| Crystal | Symmetry | Case | Functional | Density of states N(E) averaged over approximately E$_F$ ± 0.2 eV [states/eV per atom] | ⟨v$_F$⟩ [10⁵ m/s] | Drude ħω_p (rms average over x, y and z) [eV] | ω$_p$ (basal plane) [eV] | c-axis Drude plasma frequency [eV] | ρ$_{0λ}$ averaged over transport directions [10⁻¹⁶ Ω m²] |
|---|---|---|---|---|---|---|---|---|---|
| Mo$_3$Sn | P4/mmm, no. 123 | on the lattice of Ta3Sn | r²SCAN | 1.023 | 3.596 | 4.997 | 5.078 | 4.832 | 8.588 |